transition-state theory on optB88-vdW//r2SCAN+rVV10 predicts that the reaction C6H4N3* + H* → benzotriazole at a full inhibitor layer of benzotriazole (bound by benzotriazole + OH* → C6H4N3* + H2O; 3.6 per nm²) on amorphous Al2O3 with 7.2 OH per nm² (1.11 nm² cell) (remark: r2SCAN+rVV10 missed its lab check on layers' densities and losses; one patch of a glass that a learned potential made; other bonds change too; the slab has a lower form) has a lg(k_rev/s⁻¹), T = 250 °C of 11.5, an Arrhenius activation energy for desorption of the gaseous product at 250 °C of 1.64 eV and a common logarithm of k_des in s⁻¹ for the volatile product at 250 °C of 1.8.

r2SCAN-D4//PBE0-D3(BJ) predicts that the gas-phase reaction GeCl3(NHiPr) → GeCl3(NH2) + propene (remark: not checked against measurements) has a ΔrH(298 K) of 72.7 kJ mol⁻¹.

ωB97M(2)//PBE0-D3(BJ) predicts that the gas-phase reaction SiBr2I2 → SiBr2I + I has a heat of reaction, ΔH, at 298 K of 285.4 kJ mol⁻¹.

HSE06 on r2SCAN+rVV10 geometries predicts that antipolar orthorhombic (Pbca) ZrO2 with Ba on 3.12% of the cation sites and compensating vacancies on 1.56% of the O sites (clamped to the polar phase's (111) plane at -1% biaxial strain, in its own lowest orientation, one quasi-random Zr31BaO63 cell) (remark: not checked against measurements) has an E_HOMO − E_HOMO(polar Pca2_1 film), anion-aligned of -0.08 eV and a CBM relative to the polar Pca21 film's CBM, anion-aligned of -0.03 eV.

PBEsol (partly with r2SCAN force constants) + T-matrix and Boltzmann transport predicts that phosphorus on the germanium site in zinc-blende Ge₀.₅Si₀.₅ (F4̄3m) (ordered model, charge +1, no free-carrier scattering, 1e20 defects/cm³, 300 K, relaxation-time approximation) (remark: the same calculation in r2SCAN missed its lab check on dopants that give free carriers; the real, disordered material conducts heat much less well) has a ν at 50% cumulative κ_L of 1.7 THz and a phonon MFP at 50% thermal conductivity accumulation of 990 nm.

DFT-r2SCAN gives an ordered alloy formed by replacing 1 out of every 8 Al atoms with C in aluminum nitride (AlN) (P6₃mc) (wurtzite structure, neutral Al7CN8 cell of symmetry P3m1, in shear on (10-10) along [-12-10], other stresses relaxed) (remark: not checked against measurements; run without spin, though a magnetic state lies lower at the highest stress; earlier instabilities weren't tested) an ideal shear strength τ_max (first peak of true stress vs. strain) of 18.9 GPa, an engineering shear strain γ_m corresponding to the stress maximum of 21 % and an ideal shear strength change (τ_alloy − τ_host)/τ_host of -5.2 %.

optB88-vdW//rev-vdW-DF2 gives MoHCp(CO)3 adsorbed on Mo(110) (remark: the same calculation in rev-vdW-DF2 missed its lab check; some starts fell apart, so it may be short-lived) a binding energy to the surface (negative if bound) of -5.23 eV and a formation energy taking Mo(s), CH₄(g), H₂O(g) and H₂(g) as the reference states of 5.82 eV.

B2GP-PLYP-D3(BJ)//ωB97X-D3(BJ) gives the reaction C₂F₅(g) + e⁻ → CF₃CF⁺(g) + F⁻(g) + e⁻ (parent molecule: pentafluoroethyl radical) (remark: not checked against measurements) a thermochemical onset at 0 K of 11.78 eV.

DD-PBE0 on HSE06 geometries gives interstitial N in monoclinic ZrO2 (P21/c) (charge 0, spin 1/2, about C1 symmetry, nucleus: N with 1 O at 1.38 Å and 3 Zr at 2.20 to 2.74 Å, part of the defect and with the most spin) (remark: this charge is never the stable one) a ¹⁴N isotropic hyperfine coupling constant of 21.9 MHz, a ¹⁴N anisotropic hyperfine constant b (A∥ = a + 2b) of 36.7 MHz, a ¹⁴N quadrupole coupling constant e²qQ/h of -5.89 MHz and a spin density integrated over the atom's Voronoi cell of 0.687 electrons.

transition-state theory on RPBE//r2SCAN+rVV10 gives the etch step (*C)3Si(OH) + HF(g) → (*C)3SiF + H2O(g) (HF replacing OH) on OH-functionalized (0001) surface of 4H-SiC (one Si–OH bond per top Si atom) (0.98 nm² cell) (remark: r2SCAN+rVV10 missed its lab check on barriers; on the hexagonally stacked one of this polytype's two terraces) a common logarithm of the rate in s⁻¹ per empty site for crossing the barrier from the gas at 1 Torr and 25 °C of -29.2, a common logarithm of the rate in s⁻¹ per empty site for crossing the barrier from the gas at 1 Torr and 250 °C of -15.8, a common logarithm of the rate in s⁻¹ per empty site for crossing the barrier from the gas at 1 Torr and 600 °C of -8.7 and a common logarithm of the rate coefficient in s⁻¹ for crossing the barrier from the adsorbed state at 25 °C of -21.2.

PBEsol on r2SCAN geometries gives interstitial In in TiSi2 (Fddd) (remark: not checked against measurements; it pushes an atom of Si off its site) an E_sol(In) vs. bulk In of 4.01 eV.

a collision-limit estimate on PBE0-D3(BJ) with Lindemann falloff predicts that the gas-phase reaction WOI2 → WOI + I (remark: not checked against measurements) has an upper bound on the rate constant as log10(k/s⁻¹), 300 °C, 100 Pa N₂ of -16.0.

r2SCAN+rVV10 gives an N atom (in C6H16HfN2; bonded to 2 C and Hf; one of 2 alike) of the adsorbed product of the step O-H* + O-Hf(NEtMe)3* → (O)2Hf(NEtMe)2* + HNEtMe (earlier: Hf(NEtMe)4 binds at O-H and loses NEtMe as HNEtMe) on amorphous SiO2 with 4.1 OH per nm² (coverage 0.69 per nm²) (remark: one small patch, and a learned potential made the glass; the surface is metastable, as it has a lower form; the product may have lower forms) a smallest bonded N–C distance of 1.45 Å, a largest bonded N–C distance of 1.46 Å, a N–Hf bond length of 1.99 Å and a height above the topmost non-hydrogen atom of the adsorbate-free surface of 2.0 Å.

transition-state theory on r2SCAN+rVV10 predicts that one N2 molecule in organosilicate glass (SiCOH) with one methyl group to three Si (modelled as Si30C10O55H30) (remark: not checked against measurements; the glass is a bond-switching model; uncertain by an order of magnitude or more; a real film may be far more permeable; in some cells what the saddle joins is unconfirmed, or the top is approximate, as no saddle converged, or the barrier is only a lower bound for its path) has a log10 permeability in mol/(m s Pa) at 25 °C (dilute-gas limit, median of 5 cells) of -22.3, a log10 permeability in mol/(m s Pa) at 200 °C (dilute-gas limit, median of 5 cells) of -19.5 and a log10 permeability in mol/(m s Pa) at 400 °C (dilute-gas limit, median of 5 cells) of -18.0.

r2SCAN+rVV10 predicts that an unsupported 10-cation-layer Hf₀.₅Zr₀.₅O₂ (110) slab cleaved from the monoclinic P21/c phase (Hf and Zr in alternate planes, bare) (remark: not checked against measurements) has a surface energy σ (mean of both faces) of 1.8 J/m², a relative energy ΔE referenced to monoclinic P21/c bulk of 431.5 meV per cation, an energy of the parent bulk crystal relative to the bulk monoclinic (P21/c) phase of 0.4 meV per cation and an absolute vacuum-level difference between the two surfaces of 0.08 eV.

RPA+rSE@PBEsol//r2SCAN+rVV10 gives EtSH adsorbed on a free monolayer of MoS2 (coverage 0.72 per nm², intact) (remark: not checked against measurements) a ΔE_ads (negative means binding) of -0.35 eV.

rev-vdW-DF2 gives O2 adsorbed on Ir(111) precovered with 5.8 O per nm² (1.03 nm² cell) a d_min(O–Ir), adsorbate O to surface Ir of 1.98 Å and an internal O-O bond length of the adsorbate of 1.40 Å.

DFT-r2SCAN predicts that tin on the zirconium site in zirconium nitride (ZrN) (Fm3̄m) (rich limits set by the pure elements or spontaneous vacancies, ignoring other compounds) (remark: not checked against measurements) has a heat of solution of bulk tin at the Zr-rich limit of 5.95 eV and a heat of solution of bulk tin at the N-rich limit of 3.73 eV.

PBEsol + defect scattering theory predicts that a boron interstitial defect in nickel silicide (NiSi) (Pnma) (remark: not checked against measurements) has an average residual resistivity per at.% over crystal directions, dilute limit of 11.2 μΩ cm per at.%.

ωB97M-V//r2SCAN+rVV10 gives the etch step *OH + *OH → *O + H2O(g) (H2O forming from OH and a neighbouring OH; once the site has reacted with 2 HCl) on bare NiO(100) (1.38 nm² cell) (remark: not checked against measurements; no Hubbard U; other bonds change too; the initial surface may have a lower form) a reaction energy to the separated products, at the best site found of 1.27 eV.

ωB97X-D3(BJ) gives the insertion Zn(CH₃)₂(g) + SiCl₂(g) → Zn(SiCl₂CH₃)(CH₃)(g) a q(Zn) (Hirshfeld, product) of 0.42 e and a q(Si) (Hirshfeld, product) of 0.19 e.

DFT-r2SCAN predicts that a free-standing 2.92 nm thick (110) film of W (Im-3m) (13 atomic layers, 300 K, current along [1-1-1]) (remark: not checked against measurements) has a width-normalised Sharvin conductance G_Sh/W of 34.7 G₀/nm, a ballistic conductance per unit cross-sectional area of 0.921 ×10¹⁵ S/m², a specific ballistic conductance (G/A) divided by its bulk value of 1.10 and a ratio of electrical conductivity to that of the bulk for a common constant relaxation time of 0.945.

DFT-HSE06 gives a substitutional niobium impurity in diamond (C) (remark: not converged with the cell's size; less sure for a partly filled d or f shell; the host's gap may be too narrow) an ε(0/1−) − E_v of 3.66 eV and an E_c − ε(0/1−) of 1.63 eV.

DFT-HSE06 gives a vacancy on the oxygen sublattice in monoclinic HfO₂ (charge +1, spin 1/2, on the O site with 3 Hf at a mean 2.08 Å, about C1 symmetry, nucleus: O with 4 Hf at 2.11 to 2.31 Å, 4.41 Å from the atom with the most spin) an oxygen-17 hyperfine interaction tensor eigenvalue closest to zero of -8.53 MHz, an oxygen-17 hyperfine interaction tensor eigenvalue with the middle absolute value of -8.76 MHz, a principal component of A(¹⁷O) with the largest absolute value of -21.6 MHz and a core-polarization contribution to the ¹⁷O isotropic hyperfine coupling constant of 2.74 MHz.